First-principles data

elementary step CH* -> C* + H* on the Ru(0001) surface by harmonic transition-state theory on optB88-vdW//rev-vdW-DF2 (remark: the same calculation in rev-vdW-DF2 missed its lab check on barriers) -> log10 of the forward rate constant in s⁻¹ at 200 °C 4.6, log10 of the forward rate constant in s⁻¹ at 300 °C 6.1, log10 of the forward rate constant in s⁻¹ at 400 °C 7.2, log₁₀(k_−1/s⁻¹), reverse step, per site with θ = 1 for each reacting adsorbate, T = 300 °C 6.5